{"formula": "(010) Pb3Sn2S5 surface", "sg": "C2/m", "case": "11.7 Å thick film", "xc": "optB86b-vdW", "calculated smallest direct gap [eV]": 1.281}